DFT results

monoclinic Y2MoO6, (42-1) face | DFT-r2SCAN | ionization energy: 6.52 eV